Simulation summary

Crystal, Space group, Functional, Calculated band gap [eV], experimental value
TiO₂, "P4₂/mnm, #136", HSE, 3.37, "band gap = 3.03 eV (rutile, bulk)"
ScN, "Fm3̄m, #225", HSE, 0.92, band gap = 0.9 eV
CaO, "Fm3̄m, #225", r2SCAN+rVV10, 4.16, "CaO (rocksalt, Fm-3m): band gap = 6.9 eV"
C, "Fd3̄m, #227", HSE, 5.30, "band gap = 5.6 eV (diamond, 0 K)"